Computed values

Task: estimate the PBEsol + Kubo-Greenwood result for iron atoms randomly occupying silicon lattice sites in FeSi$_{2}$ (iron disilicide) (P4/mmm) (orientational average without atomic motion, starting from ferromagnetic order, defects on 9% of silicon positions or 6.2 out of 100 sites in the crystal) (remark: not checked against measurements; the true value may be far higher, owing to localization; the host has few or slow carriers, so it may be off severalfold; functionals differ widely on it).
Answer: ρ$_{0}$↑ (↑ = spin parallel to the starting moments) 570 μΩ cm and spin-resolved residual resistivity for spin opposite to the starting magnetization 640 μΩ cm

Q: What does PBEsol + Kubo-Greenwood give for disorder due to antisite defects in Os$_{2}$Al$_{3}$ (I4/mmm) (long-range order parameter 0.00, where 1 is ordered and 0 random, begun with parallel moments, atoms at rest, averaged over directions) (remark: not checked against measurements; the lattice partly rebuilt itself on relaxing; a cell changed shape, which a film might not allow)?
A: The ρ$_{0}$↑ (↑ = spin parallel to the starting moments) is 560 μΩ cm and the spin-resolved residual resistivity for spin opposite to the starting magnetization is 560 μΩ cm.